* Au2AgIn (I-4m2), (100) surface, 4.1 Å film: r²SCAN (remark: doubtful) work function 4.2 eV
* CuNi$_5$ (P4/mmm), (110) facet, 6.9 Å film: r²SCAN+rVV10 work function 4.9 eV
* IrK$_2$Br$_6$ (C2/m), (001) facet, 17.8 Å film: r²SCAN work function 5.9 eV
* Hf$_3$SiN (Cmcm), (110) facet, 9.6 Å film: GGA-PBEsol work function 3.7 eV
* Hf2TiN (Immm), (100) surface, 11.3 Å film: r²SCAN+D3(BJ)-ATM work function 2.9 eV
* Ga$_5$Hf$_2$ (P4/mbm), (100) facet, 4.7 Å film: GGA-PBEsol work function 3.9 eV
* MoNb$_2$Ti$_4$, (001) thin film, about 12 Å thick ({11-20} on the underlying hexagonal axes): v2-sregTM work function 4.0 eV
* BaAg2Ge2, (100) film, about 9 Å thick, with Au for the outermost Ag: r²SCAN work function 3.8 eV
* CoV$_{10}$ (C2/m), (001) facet, 11.1 Å film: r²SCAN work function 4.0 eV
* Al$_2$MoZr$_3$N$_2$ (P3m1), (11$\bar{2}$0) facet, 7.9 Å film: BEEF-vdW work function 3.5 eV
* ordered ZrS$_{1.5}$Se$_{0.5}$, phosphorus on the sulfur site (P$_{\mathrm{S}}$) (site 1 of 3) in a sheet, 1 in 18: optPBE-vdW work function 6.5 eV
* Hf5In2 (C2/m), (100) surface, 12.6 Å film: HSE06 work function 3.7 eV
* SnNi$_2$U$_2$ (P4/mbm), (100) facet, 10.0 Å film: LDA work function 3.7 eV
* InPdTi, (10$\bar{1}$0) thin film, about 8 Å thick, with Zn for the outermost In: HSE06 work function 4.7 eV
* AlCu$_4$WTi$_2$ (P2$_1$/m), (010) facet, 8.4 Å film: AM05 work function 3.5 eV
* Pt$_2$CoFe (Cm), (010) facet, 8.0 Å film: GGA-PBEsol work function 4.8 eV